Compound; Space group; Theory; Result; measured
NaAgMgBr4; Imma, #74; HSE; "calculated direct band gap 3.90 eV; calculated band gap with SOC 3.84 eV"; -
AgInGa4Te8; C2; HSE; "calculated direct band gap 0.94 eV; calculated band gap with SOC 0.73 eV; calculated smallest direct gap including spin–orbit coupling (SOC) 0.73 eV"; -
C13H18N8; P-1; r²SCAN+rVV10; calculated direct band gap 3.30 eV; -
Cm(CN2)F; Cmcm, #63; HSE; "calculated direct band gap 4.10 eV; calculated band gap with SOC 4.05 eV"; -
6H-ZnSe; P63mc, #186; GW (G₀W₀@r²SCAN); "calculated direct band gap 2.70 eV; VBM quasiparticle weight Z 0.78; quasi-particle pole strength at the conduction band bottom 0.81; calculated band gap with SOC 2.58 eV; calculated smallest direct gap including spin–orbit coupling (SOC) 2.58 eV"; ZnSe (F-43m): band gap = 2.67 eV (300 K, direct), band gap = 2.58 eV (298 K)
Ca4CoO6; R-3c, #167; HSE; calculated direct band gap 3.03 eV; -
Na2PbVCl6; R3; r²SCAN+U+rVV10; "calculated direct band gap 2.79 eV; calculated band gap with SOC 2.12 eV"; -
Ba6Te2Se3S; C2/m, #12; HSE; "calculated direct band gap 2.53 eV; calculated band gap with SOC 2.25 eV; calculated smallest direct gap including spin–orbit coupling (SOC) 2.34 eV"; -